Simulation summary

hexagonal Y₂InGaO₆ [P6̄m2] by HSEsol -> calculated band gap 3.83 eV